Computed values

compound  symmetry  system  theory  remark  substitution energy [eV]
fluorite-type CuAl₂  -  silver on the copper site (Ag_Cu), sublattice concentration 1/8  MACE-MPA-0 (machine-learned potential)  -  0.6
GeSnO4  Cmmm  P substituting for O (next to 2 Ge and 1 Sn), 1 in 16  GGA-PBEsol  -  5.9
Bi₃Ba₄  I4̄3d  antimony on the bismuth site (Sb_Bi), sublattice concentration 1/12  TPSS  doubtful: it includes the strain energy of another functional's geometry  -0.3
MgSc2Ga2  P4/mbm  Pb substituting for Mg, 1 in 6  GGA-PBEsol  -  -0.1
PbSn₃In₄  I4̄2m  arsenic on the lead site (As_Pb), sublattice concentration 1/4  PET-OMAD-S (machine-learned potential)  -  -0.2
Ge₅Si₇  P1  aluminum on the germanium site (Al_Ge) (site 5 of 5), sublattice concentration 1/10  PET-MAD-S 1.6 (machine-learned potential)  -  0.5
TiZr₂GeO₈  Pmmm  fluorine on the oxygen site (F_O) (next to 2 Ge and 1 Zr), sublattice concentration 1/24  SevenNet-0 (machine-learned potential)  -  -0.8
Mo₃WN₄  P3̄m1  carbon on the nitrogen site (C_N) (next to 3 Mo and 3 W), sublattice concentration 1/16  DFT-LDA  doubtful: it includes the strain energy of another functional's geometry  1.2
Mn₂MgTe₃  P3̄m1  copper on the manganese site (Cu_Mn) (next to 1 Mg, 1 Mn and 6 Te), sublattice concentration 1/12  GGA-PBE  -  0.6
VZrS₄  P6̄m2  chlorine on the sulfur site (Cl_S) (next to 3 Zr), 1-in-16 doping, with +1% equibiaxial strain parallel to (0001)  PBE+D3(BJ)  -  -0.8
In5GaPAs5  P3m1  Ge substituting for As (site 2 of 5), 1 in 15  AM05  doubtful: it includes the strain energy of another functional's geometry  1.2
Al₄ZnPd  I222  gallium on the zinc site (Ga_Zn), 1-in-4 doping, with -1.2% equibiaxial strain parallel to (100)  AM05  doubtful: it includes the strain energy of another functional's geometry  0.1
BaH2  Pnma  Sc substituting for Ba, 1 in 8  GGA-PBEsol  -  0.9
SnTiSSe₃  -  arsenic on the sulfur site (As_S) in a sheet, sublattice concentration 1/6  r²SCAN  doubtful: it includes the strain energy of another functional's geometry  1.1
Sb₄SeSTe₄  P1  iodine on the tellurium site (I_Te) (site 1 of 4), sublattice concentration 1/12  RPBE  doubtful: it includes the strain energy of another functional's geometry  0.2
Al3GaO6  Cm  Ge substituting for Ga, 1 in 4  DFT-LDA  doubtful: it includes the strain energy of another functional's geometry  2.9
CsCl-type RbI  -  tellurium on the iodine site (Te_I), sublattice concentration 1/16  MACE-MPA-0+D3(BJ) (machine-learned potential)  -  2.6
Al₁₁La₃  C2/m  germanium on the aluminum site (Ge_Al) (12-fold site), sublattice concentration 1/22  PET-OMAD-S (machine-learned potential)  -  -0.4
Na₃OCl  Pm3̄m  sulfur on the chlorine site (S_Cl), sublattice concentration 1/8  GGA-PBEsol  -  2.5
Ta₆CN₂  P3̄1m  sulfur on the nitrogen site (S_N), sublattice concentration 1/6  SevenNet-l3i5 (machine-learned potential)  -  1.7
cubic Ag₂O  Pn3̄m  fluorine on the oxygen site (F_O), sublattice concentration 1/8  GGA-PBE  doubtful  -0.5
Pd  Fm3̄m  substitutional platinum (Pt_Pd), sublattice concentration 1/27  SevenNet-l3i5 (machine-learned potential)  -  -0.1
Ag₂NaLiO₂  C2/c  lead on the lithium site (Pb_Li), sublattice concentration 1/4  PBE+rVV10L  doubtful: it includes the strain energy of another functional's geometry  2.5
Nb₂CP MAX phase  -  tantalum on the niobium site (Ta_Nb), sublattice concentration 1/16  GGA-PBEsol  -  0.1
WSiC₂  R3m  gallium on the silicon site (Ga_Si), sublattice concentration 1/7  GGA-PBE  doubtful: it includes the strain energy of another functional's geometry  1.0
GaInN₂  Cm  germanium on the gallium site (Ge_Ga) (site 1 of 3), sublattice concentration 1/9  SevenNet-0 (machine-learned potential)  -  0.6
beta-InSe  P6₃/mmc  sulfur on the selenium site (S_Se), sublattice concentration 1/16  PBE+rVV10L  doubtful: it includes the strain energy of another functional's geometry  -0.1
cubic Laves phase LuAl2  Fd-3m  Ca substituting for Lu, 1 in 8  PET-OMAD-S (machine-learned potential)  -  0.7
LiAl  I41/amd  Mg substituting for Li, under -0.75% of biaxial strain in the (001) plane, 1 in 16  GGA-PBEsol  -  0.8
AlIn₅P₆  Pm  mercury on the indium site (Hg_In) (site 2 of 5), sublattice concentration 1/10  MACE-MPA-0+D3(BJ) (machine-learned potential)  -  0.8
ZnCdS₂  R3m  aluminum on the zinc site (Al_Zn) (site 2 of 2), sublattice concentration 1/8  DFT-LDA  doubtful: it includes the strain energy of another functional's geometry  0.5
Ni  Fm3̄m  substitutional copper (Cu_Ni), sublattice concentration 1/27  SevenNet-l3i5 (machine-learned potential)  -  0.1